Computed values

crystal & symmetry & case & theory & remark & result & experiment \\
\hline
Ta4CN3 & R-3m, No. 166 & at 5 gigapascals & DFT-PBE & - & DOS within ~0.2 eV of E_F 0.353 states/eV per atom & - \\
B4N3Sb & Cm & - & GFN1-xTB (tight binding) & - & DOS within ~0.2 eV of E_F 0.106 states/eV per atom & - \\
Ga4N3As & P3m1, No. 156 & +3% [1-100] uniaxial strain & DFT (LDA) & - & DOS within ~0.2 eV of E_F 0.105 states/eV per atom; energy difference ΔE with respect to the unstrained lattice 5.320 meV atom⁻¹; stress along the uniaxial loading direction (positive for tension) 4.752 GPa & - \\
ZrWN2 & Pmm2 & on the lattice of VWN2 & DFT (LDA) & - & DOS within ~0.2 eV of E_F 0.083 states/eV per atom & - \\
LiAlPI & P63mc, No. 186 & - & DFT-PBEsol & doubtful & DOS within ~0.2 eV of E_F 0.156 states/eV per atom & - \\
CSi3 & R3m, No. 160 & - & PBE+D2 & - & DOS within ~0.2 eV of E_F 0.183 states/eV per atom; average band velocity magnitude at E_F 6.481 10⁵ m/s & - \\
Fe2SeTe & P4mm, No. 99 & - & DFT (LDA) & - & DOS within ~0.2 eV of E_F 0.917 states/eV per atom; average band velocity magnitude at E_F 2.402 10⁵ m/s; spin polarisation near the Fermi level -21.08 %; maximum local spin moment 1.599 μ_B & - \\
ReSTe & R3m & - & r2SCAN+rVV10 & - & DOS within ~0.2 eV of E_F 0.575 states/eV per atom; average band velocity magnitude at E_F 4.299 10⁵ m/s & - \\
AgNi2Sn & F-43m, No. 216 & - & DFT-PBE & - & DOS within ~0.2 eV of E_F 0.630 states/eV per atom; average band velocity magnitude at E_F 5.643 10⁵ m/s & - \\
TaMoS4 & P-6m2, No. 187 & +1% (0001) biaxial strain & revPBE+SOC & - & DOS within ~0.2 eV of E_F 0.377 states/eV per atom & - \\
Hf3S2Se3Te & P3m1, No. 156 & +2.4% (0001) biaxial strain, out-of-plane dimension fixed & PBE+SOC & - & DOS within ~0.2 eV of E_F 0.113 states/eV per atom & - \\
MoSnTe4 & P3m1, No. 156 & - & DFT (LDA) & - & DOS within ~0.2 eV of E_F 0.637 states/eV per atom & - \\
WTaSe2Te2 & P3m1 & at 8 GPa & MS2 & - & DOS within ~0.2 eV of E_F 0.602 states/eV per atom & - \\
TaNb2N3 & Amm2, No. 38 & - & RPBE & doubtful & DOS within ~0.2 eV of E_F 0.080 states/eV per atom & - \\
SrAgNiAs2 & I-4m2 & +2% biaxial strain in the (001) plane, other dimensions held & SCAN & - & DOS within ~0.2 eV of E_F 0.380 states/eV per atom & - \\
VSn2S2Se4 & Cm, No. 8 & +0.75% (001) biaxial strain & PBE+D3(BJ) & - & DOS within ~0.2 eV of E_F 0.512 states/eV per atom; spin polarisation near the Fermi level 60.92 %; maximum local spin moment 1.171 μ_B; energy difference ΔE with respect to the unstrained lattice 0.780 meV atom⁻¹; half-trace of the in-plane stress tensor (compression negative) 0.790 GPa & - \\
SnSiC2 & R3m, No. 160 & - & DFT-PBE & - & DOS within ~0.2 eV of E_F 0.102 states/eV per atom & - \\
LaYCo4P4 & C2/m, No. 12 & AFM, alternating (110) planes & WC & - & DOS within ~0.2 eV of E_F 1.214 states/eV per atom; maximum local spin moment 0.001 μ_B & - \\
CrW3C2N2 & Fmm2, No. 42 & -1.2% (001) biaxial strain & DFT-PBE & - & DOS within ~0.2 eV of E_F 0.384 states/eV per atom; energy difference ΔE with respect to the unstrained lattice 7.936 meV atom⁻¹; half-trace of the in-plane stress tensor (compression negative) -11.08 GPa & - \\
ScNbSi & Fmmm & +2.25% shear strain between [001] and [010] & DFT-PBEsol & - & DOS within ~0.2 eV of E_F 0.600 states/eV per atom; energy difference ΔE with respect to the unstrained lattice 1.950 meV atom⁻¹; σ_shear 1.609 GPa & - \\
Nb2AsP & Imm2 & +1% uniaxial strain along [100], other dimensions held & DFT-PBE & doubtful & DOS within ~0.2 eV of E_F 0.184 states/eV per atom & - \\
InGa5P4 & R3m, No. 160 & - & DFT-PBE & - & DOS within ~0.2 eV of E_F 0.064 states/eV per atom & - \\
L10 NiFe & - & initial space group P4/mmm & DFT-r2SCAN & - & DOS within ~0.2 eV of E_F 0.624 states/eV per atom; average band velocity magnitude at E_F 4.904 10⁵ m/s; spin polarisation near the Fermi level -52.83 %; maximum local spin moment 2.930 μ_B & Fe0.5Ni0.5 (alloy, Fm-3m): ordered moment = 2.54 μB (single crystal, for Fe, 300 K, disordered, neutron scattering) \\
1T-NbTe2 & P-3m1, No. 164 & +1.5% (0001) biaxial strain & vdW-DF-C09 & - & DOS within ~0.2 eV of E_F 0.695 states/eV per atom; average band velocity magnitude at E_F 4.169 10⁵ m/s; half-trace of the in-plane stress tensor (compression negative) 1.598 GPa & - \\